Q: What does DFT (r2SCAN) give for InMgF5 (C2/c)?
A: The enthalpy of formation is -3.23 eV per atom.

Task: estimate the DFT (r2SCAN) result for MnVC (P4/mmm).
Answer: enthalpy of formation -0.30 eV per atom

Measurements on Cu2S (phase not stated) find a formation enthalpy of -80 kJ/mol, or -0.276 eV/atom (298 K).
Q: What does DFT (r2SCAN) give for copper(I) sulfide (P4_32_12)?
A: The enthalpy of formation is -0.20 eV per atom.

As measured, YSi (Cmcm) has a formation enthalpy of -135 kJ/mol (298 K).
Task: estimate the DFT (r2SCAN) result for CrB-type yttrium monosilicide.
Answer: enthalpy of formation -0.90 eV per atom